Computed values

crystal & space group & case & method & remark & result \\
\hline
monoclinic TaNb$_2$W$_8$ & C2/m & - & r2SCAN+rVV10 & - & DOS within ~0.4 eV of E$_F$ 0.403 states/eV per atom \\
TaNO & C2/m & Na substituting for Ta (next to 4 N and 2 O), 1 in 16 & r2SCAN & - & substitutional energy 7.2 eV \\
trigonal Sr$_3$Al$_2$SnO$_9$ & P$\bar{3}$m1 & $\mathrm{Si_{Al}}$ center, doped with 25% silicon & r2SCAN+D3(BJ) & doubtful: the average over energy may be far from the value at the Fermi level itself, and can even change the other way & DOS within ~0.4 eV of E$_F$ 0.474 states/eV per atom \\
beta-NaFeO2-type magnesium tin nitride & - & - & HSE06 & - & lattice constant a 5.902 angstrom; lattice parameter b 6.867 angstrom; unit cell dimension c 5.461 angstrom; density ρ 5.133 g/cm³; mean NN distance 2.064 angstrom; minimum nearest-neighbour distance 2.055 angstrom \\
Sc2Cu3Ga & R-3m & Li substituting for Ga, 1 in 4 & r2SCAN & - & substitutional energy 1.6 eV \\
Fe4Pt3Ni & P4/mmm & (110) surface, 9.4 Å film & PBEsol & - & mean NN distance 2.524 angstrom; film thickness t from the outermost nuclear positions 7.620 angstrom; minimum nearest-neighbour distance 2.347 angstrom \\
trigonal Sc$_2$S$_3$ (scandium sesquisulfide) & P$\bar{3}$m1 & sheet, layer count 3 & r2SCAN+D3(BJ) & - & electron affinity 5.2 eV \\
tetragonal Mg$_5$GaSn & P4/mmm & - & rMS-RPBEl & - & DOS within ~0.4 eV of E$_F$ 0.309 states/eV per atom \\
orthorhombic NbNiAs & Pnma & (001) facet, 14.4-Å-thick slab & HSE06 & - & computed E$_{gap}$ 0.0 eV \\
rhombohedral LaYPS & R3m & (11$\bar{2}$0) facet, 4.0-Å-thick slab & MACE-MPA-0 (machine-learned potential) & - & surface energy per unit area 1.0 J m⁻² \\
tetragonal MgPt$_5$Ag$_2$ & I4/mmm & (100) facet, 3.9-Å-thick slab & PBEsol & - & DOS within ~0.2 eV of E$_F$ 1.147 states/eV per atom \\
rhombohedral SrBiO$_3$ & R3 & - & r2SCAN & - & average electron effective mass 2.21 mₑ \\
V5Al4 & I4/mmm & (110) surface, 12.2 Å film & HISS & - & DOS within ~0.2 eV of E$_F$ 0.487 states/eV per atom \\
rhombohedral RbNa$_2$Cu$_3$P$_2$ & R$\bar{3}$m & $\mathrm{V_{P}}^{0}$ center, 32-atom supercell, referenced to the pure elements & SevenNet-l3i5 (machine-learned potential) & - & E$_f$ 2.3 eV \\
CaSb2F12 & C2 & sheet, 1 layer & rVV10 & doubtful & directional harmonic mean hole mass ⟨1/m$_h$*⟩⁻¹ 5.225 mₑ \\
trigonal V$_2$CS$_2$ & P$\bar{3}$m1 & $\mathrm{v_{C}}^{0}$ center, supercell size: 35 atoms & r2SCAN+D3(BJ) & - & DOS within ~0.4 eV of E$_F$ 0.456 states/eV per atom \\
rhombohedral CaZnAsCl & R$\bar{3}$m & sheet, layer count 2 & HSEsol & - & computed smallest valence-to-conduction band gap at the same k-point 1.717 eV; directional harmonic mean hole mass ⟨1/m$_h$*⟩⁻¹ 0.220 mₑ \\
chalcopyrite-type zinc silicon diphosphide & - & $\mathrm{Mg_{Si}}$ center, 1/10 substitution & MS-PBEl & doubtful: it includes the strain energy of another functional's geometry & substitutional energy 1.9 eV \\
tetragonal MgIrGe & P4/nmm & - & PBEsol & - & lowest q = 0 optical phonon frequency ν$_{opt}$ (minus sign if imaginary) 96.44 cm^-1 \\
cubic Co$_7$Pt & Fm$\bar{3}$m & $\mathrm{Pd_{Pt}}$ center, 1/4 substitution & r2SCAN+rVV10 & - & DOS within ~0.4 eV of E$_F$ 0.849 states/eV per atom; spin polarization P close to the Fermi level -71.11 %; total magnetization of the cell 54.35 μB; highest spin magnetic moment among all atomic sites 1.996 μB \\
rhombohedral HfS$_2$ (hafnium disulphide) & R$\bar{3}$m & sheet, 1 monolayer & mTASK & - & electron affinity 4.5 eV \\
hexagonal Ru$_2$B$_3$ & P6$_3$/mmc & $\mathrm{N_{B}}$ center (6-fold site), 1/24 substitution & r2SCAN & - & substitutional energy 2.6 eV \\
Zr6BiSb & Pm-3 & - & r2SCAN+D3(BJ) & - & DOS within ~0.4 eV of E$_F$ 1.232 states/eV per atom \\
trigonal Cd$_7$ZnS$_6$Se$_2$ & P3m1 & $\mathrm{V_{S}}^{0}$ center (site 6 of 6), supercell size: 48 atoms & HSE06 & - & computed widest gap in the density of states around E$_F$ 1.808 eV; computed HOMO-LUMO energy gap ΔE$_{HL}$ 1.808 eV \\